Computed values

| Compound | Symmetry | Functional | Formation energy per atom [eV atom⁻¹] |
|---|---|---|---|
| HfCu2Zn | Fm-3m | r²SCAN | -0.21 |
| SrAg | Pnma | r²SCAN+rVV10 | -0.26 |
| AgInGeSe4 | I-4 | r²SCAN+rVV10 | -0.43 |
| HoIn | Pm-3m | r²SCAN | -0.58 |
| RbRu2S2 | I4/mmm | r²SCAN+rVV10 | -0.68 |
| TiPd2 | I4/mmm | r²SCAN | -0.65 |
| PaPt2Al | P63/mmc | r²SCAN | -1.11 |
| Nb3N2 | C2/m | r²SCAN | -1.02 |
| Ba2WO5 | Pnma | HSE06 | -2.73 |
| ZnTi4N3 | P63/mcm | r²SCAN | -1.55 |
| Ti3Fe2Be | P4/mmm | r²SCAN | -0.21 |
| Sr4HfO6 | R-3c | r²SCAN | -3.22 |